Within r²SCAN+rVV10, BaAu2Bi4 (P4_2/mnm, No. 136) is found to have a 450 nm reflectance of 58 %, a 550 nm reflectance of 61 %, a 633 nm reflectance of 59 % and a 650 nm reflectance of 59 %.
Within r²SCAN, MoCo3Ga2 (P4/mmm, No. 123) is found to have a 450 nm reflectance of 50 %, a 550 nm reflectance of 52 %, a 633 nm reflectance of 50 % and a 650 nm reflectance of 51 %.
CaLa4Y3Te8 (R-3m, No. 166) was studied in r²SCAN+rVV10, where its 450 nm reflectance equals 14 %, its 550 nm reflectance equals 14 %, its 633 nm reflectance equals 29 % and its 650 nm reflectance equals 31 %.
SrIrGe3 (I4mm, No. 107) was studied in r²SCAN, where its 450 nm reflectance equals 42 %, its 550 nm reflectance equals 50 %, its 633 nm reflectance equals 62 % and its 650 nm reflectance equals 63 %.
Within r²SCAN, Sr2CuAu4Ge3 (P-4m2, No. 115) is found to have a 450 nm reflectance of 58 %, a 550 nm reflectance of 55 %, a 633 nm reflectance of 53 % and a 650 nm reflectance of 53 %.
Within r²SCAN, InSn (P4/mmm) is found to have a 450 nm reflectance of 88 %, a 550 nm reflectance of 88 %, a 633 nm reflectance of 87 % and a 650 nm reflectance of 86 %.
Pd12SiBi3 (P4/mmm, No. 123) was studied in r²SCAN, where its 450 nm reflectance equals 64 %, its 550 nm reflectance equals 66 %, its 633 nm reflectance equals 65 % and its 650 nm reflectance equals 65 %.
Within r²SCAN, Sc5ZnGa4 (P4/mmm, No. 123) is found to have a 450 nm reflectance of 54 %, a 550 nm reflectance of 58 %, a 633 nm reflectance of 59 % and a 650 nm reflectance of 59 %.